Calculations on Ca3Al2Si3O12 (space group Ia-3d) (at 600 K) with DFT (r2SCAN) yield a frequency below which heat is carried in 100 nm grains (50%) of 104 cm-1 and a frequency below which heat is carried in 100 nm grains (90%) of 288 cm-1.
Calculations on SrHf4(AsO4)6 (space group R-3, rhombohedral) (300 K) with DFT (r2SCAN) yield a frequency below which heat is carried in 100 nm grains (50%) of 50 cm-1 and a frequency below which heat is carried in 100 nm grains (90%) of 211 cm-1.
Calculations on PbFeGe3O7(OH)2·H2O (space group P2_1/m, monoclinic) (300 K) with r2SCAN+U yield a frequency below which heat is carried in 100 nm grains (90%) of 303 cm-1.
With r2SCAN+U, we obtain for Sr2CoNbO6 (space group Fm-3m, cubic) (600 K) a frequency below which heat is carried in 100 nm grains (50%) of 164 cm-1 and a frequency below which heat is carried in 100 nm grains (90%) of 403 cm-1.
With r2SCAN+rVV10, we obtain for Sr3PBr3 (space group I4_132, cubic) (300 K) a frequency below which heat is carried in 100 nm grains (50%) of 43 cm-1 and a frequency below which heat is carried in 100 nm grains (90%) of 101 cm-1.
With DFT (r2SCAN), we obtain for KNaTeO3·3H2O (space group P31c, trigonal) (300 K) a frequency below which heat is carried in 100 nm grains (90%) of 137 cm-1.
With DFT (r2SCAN), we obtain for filled skutterudite CeFe4P12 (space group Im-3) (at 600 K) a frequency below which heat is carried in 100 nm grains (50%) of 172 cm-1 and a frequency below which heat is carried in 100 nm grains (90%) of 285 cm-1.
Calculations on Sr6Y2Al4O15 (space group C2, monoclinic) (300 K) with DFT (r2SCAN) yield a frequency below which heat is carried in 100 nm grains (50%) of 89 cm-1.
Calculations on Dy2Co(SO4)2(TeO3)2 (space group P-1, triclinic) (300 K) with r2SCAN+U yield a frequency below which heat is carried in 100 nm grains (90%) of 202 cm-1.
With DFT (r2SCAN), we obtain for Y2Mo3O12 (space group Pba2) (at 300 K) a frequency below which heat is carried in 100 nm grains (90%) of 236 cm-1.
Calculations on Ge3N4 (space group I-43d) (at 300 K) with DFT (r2SCAN) yield a frequency below which heat is carried in 100 nm grains (50%) of 166 cm-1 and a frequency below which heat is carried in 100 nm grains (90%) of 327 cm-1.
Calculations on Li2CN2 (space group I4/mmm, tetragonal) (300 K) with DFT (r2SCAN) yield a frequency below which heat is carried in 100 nm grains (50%) of 130 cm-1 and a frequency below which heat is carried in 100 nm grains (90%) of 290 cm-1.
With r2SCAN+U, we obtain for alpha-quartz-type FePO4 (space group P3_121, trigonal) (300 K) a frequency below which heat is carried in 100 nm grains (90%) of 155 cm-1.
Calculations on Ni3Se4O10Cl2 (space group C2/m) (at 300 K) with r2SCAN+U yield a frequency below which heat is carried in 100 nm grains (90%) of 298 cm-1.
With DFT (r2SCAN), we obtain for RhSi2O(PO4)3 (space group P321, trigonal) (600 K) a frequency below which heat is carried in 100 nm grains (50%) of 60 cm-1.
Calculations on KBe2B3O7 (space group C2/c, monoclinic) (600 K) with DFT (r2SCAN) yield a frequency below which heat is carried in 100 nm grains (50%) of 108 cm-1.
With DFT (r2SCAN), we obtain for C2HN3 (space group Cmc21) (at 600 K) a frequency below which heat is carried in 100 nm grains (90%) of 684 cm-1.
Calculations on SrCrSi4O10 (space group P4/ncc) (at 300 K) with r2SCAN+U yield a frequency below which heat is carried in 100 nm grains (50%) of 122 cm-1.
Calculations on GaNb3(PO4)6 (space group R3, rhombohedral) (300 K) with DFT (r2SCAN) yield a frequency below which heat is carried in 100 nm grains (50%) of 89 cm-1 and a frequency below which heat is carried in 100 nm grains (90%) of 248 cm-1.
With DFT (r2SCAN), we obtain for Sc2MoO6 (space group P4_2/mnm, tetragonal) (300 K) a frequency below which heat is carried in 100 nm grains (50%) of 112 cm-1 and a frequency below which heat is carried in 100 nm grains (90%) of 257 cm-1.
With DFT (r2SCAN), we obtain for AgScP2O7 (space group C2, monoclinic) (300 K) a frequency below which heat is carried in 100 nm grains (50%) of 120 cm-1 and a frequency below which heat is carried in 100 nm grains (90%) of 414 cm-1.
Calculations on PdSO3 (space group P2_1/m, monoclinic) (600 K) with r2SCAN+rVV10 yield a frequency below which heat is carried in 100 nm grains (90%) of 187 cm-1.
Calculations on MgZrWO6 (space group P42nm) (at 300 K) with DFT (r2SCAN) yield a frequency below which heat is carried in 100 nm grains (50%) of 81 cm-1 and a frequency below which heat is carried in 100 nm grains (90%) of 259 cm-1.
With r2SCAN+U, we obtain for MgCoP4O12 (space group C2/c) (at 300 K) a frequency below which heat is carried in 100 nm grains (90%) of 258 cm-1.
With r2SCAN+U, we obtain for β-MnO2 (space group P4_2/mnm, tetragonal) (600 K) a frequency below which heat is carried in 100 nm grains (90%) of 370 cm-1.
Calculations on CsNp(PO4)2 (space group P-3, trigonal) (300 K) with DFT (r2SCAN) yield a frequency below which heat is carried in 100 nm grains (90%) of 384 cm-1.
Calculations on BaSb2B2O7 (space group R32, rhombohedral) (300 K) with DFT (r2SCAN) yield a frequency below which heat is carried in 100 nm grains (90%) of 183 cm-1.
Calculations on MnMoTeO6 (space group P2_12_12, orthorhombic) (300 K) with r2SCAN+U+rVV10 yield a frequency below which heat is carried in 100 nm grains (50%) of 59 cm-1 and a frequency below which heat is carried in 100 nm grains (90%) of 257 cm-1.
Calculations on Na3SbO3 (space group I-43m) (at 300 K) with DFT (r2SCAN) yield a frequency below which heat is carried in 100 nm grains (50%) of 48 cm-1 and a frequency below which heat is carried in 100 nm grains (90%) of 134 cm-1.
Calculations on CaGe(SO4)3 (space group R3c, rhombohedral) (300 K) with DFT (r2SCAN) yield a frequency below which heat is carried in 100 nm grains (90%) of 270 cm-1.
Calculations on CsMn(CN)3 (space group Fm-3m, cubic) (300 K) with DFT (r2SCAN) yield a frequency below which heat is carried in 100 nm grains (90%) of 337 cm-1.
With DFT (r2SCAN), we obtain for BaSeO4 (space group I4_1/a, tetragonal) (300 K) a frequency below which heat is carried in 100 nm grains (90%) of 161 cm-1.